Simulation summary

monolayer antimonene on HfN(100) was studied in r2SCAN+rVV10 with HSE06 band edges (remark: this method failed a lab check: a barrier's change between two contacts, against spectra), where its electron Schottky barrier equals 0.632 eV and its hole Schottky barrier equals 0.837 eV.
Within r2SCAN+rVV10 with HSE06 band edges, the hexagonal InGaO$_{3}$ (11$\bar{2}$0)/orthorhombic Zn$_{2}$SnO$_{4}$ (001) [spinel (100)] heterojunction is found to have a barrier height for holes going from InGaO$_{3}$ to Zn$_{2}$SnO$_{4}$ of -0.830 eV and a barrier height for electrons going from Zn$_{2}$SnO$_{4}$ to InGaO$_{3}$ of -0.348 eV.
Within r2SCAN+rVV10 with HSE06 band edges, cubic Ir (100) on orthorhombic Zn$_{2}$SnO$_{4}$ (001) [spinel (100)] (remark: this method failed a lab check: a barrier's change between two metals on one substrate) is found to have an electron Schottky barrier of 0.577 eV and a hole Schottky barrier of 2.24 eV.
tetragonal ZrSiS (001) deposited on tetragonal ZrO$_{2}$ (001) was studied in r2SCAN+rVV10 (remark: this method failed a lab check: work of separation), where its work of separation (WoS) equals 1.91 J/m².
the cubic BaO (100)/β-In$_{2}$S$_{3}$ (001) heterojunction was studied in r2SCAN+rVV10 with HSE06 band edges, where its barrier height for holes going from BaO to In$_{2}$S$_{3}$ equals -0.936 eV and its barrier height for electrons going from In$_{2}$S$_{3}$ to BaO equals 0.359 eV.
Fm-3m SrTe(100) on P63mc GaN(10-10) was studied in r2SCAN+rVV10, where its work of separation (WoS) equals 0.740 J/m², its shortest interatomic distance across the interface equals 2.55 Å and its interface dipole potential equals -0.928 eV.
Within r2SCAN+rVV10, tetragonal Ta$_{3}$B$_{2}$ (111) deposited on cubic BaSnO$_{3}$ (110) (remark: this method failed a lab check: work of separation) is found to have a work of separation (WoS) of 3.74 J/m².
Within r2SCAN+rVV10, rhombohedral CaPtF$_{6}$ (11$\bar{2}$0) deposited on cubic PbS (100) is found to have a work of separation (WoS) of 0.384 J/m², a shortest interatomic distance across the interface of 2.70 Å and an interface dipole potential of 1.28 eV.
PbTiO3/NaTa0.5Sb0.5O3 on NdGaO3(001) was studied in a dielectric-dependent hybrid with spin–orbit coupling, where its barrier height for holes going from PbTiO$_{3}$ to NaTa$_{0.5}$Sb$_{0.5}$O$_{3}$ equals 1.99 eV, its computed E$_{g}$(PbTiO$_{3}$) equals 2.31 eV and its computed E$_{g}$(NaTa$_{0.5}$Sb$_{0.5}$O$_{3}$) equals 5.50 eV.
Fm-3m SrF2(111) on P42/nmc HfO2(100), fit 2 was studied in r2SCAN+rVV10, where its work of separation (WoS) equals 1.32 J/m², its shortest interatomic distance across the interface equals 2.14 Å and its interface dipole potential equals -0.524 eV.
Within r2SCAN+rVV10, Fm-3m NaCl(100) on I-4 ZnIn2Te4(100) is found to have a work of separation (WoS) of 0.106 J/m², a shortest interatomic distance across the interface of 3.48 Å and an interface dipole potential of -0.0381 eV.
Within r2SCAN meta-GGA, titanium tin oxide (Ti$_{6}$SnO) (P6$_{3}$/m) (remark: the crystal is unstable) is found to have an energy liberated by reaction with solid Al of 1.40 eV per Al atom.
Within r2SCAN meta-GGA, yttrium protactinium carbide (Y$_{3}$Pa$_{4}$C$_{10}$) (I4/mmm) is found to have a formation enthalpy of -0.44 eV per atom.
Within r2SCAN with HSE06 band edges, W/GaP (001) (remark: this method failed a lab check: a barrier's change between two contacts on one III–V crystal; this method failed a lab check: a barrier's change between two nitrides or other such compounds on Si or Ge) is found to have an electron Schottky barrier of 1.04 eV and a hole Schottky barrier of 1.19 eV.
tantalum carbide (Ta$_{3}$C) (C2/m) was studied in r2SCAN meta-GGA, where its formation enthalpy equals -0.41 eV per atom.
cubic TiN (100) deposited on hexagonal YGa$_{2}$ (0001) was studied in r2SCAN+rVV10, where its work of separation (WoS) equals 1.83 J/m², its shortest interatomic distance across the interface equals 2.39 Å and its Φ(TiN) − Φ(YGa$_{2}$) equals -0.943 eV.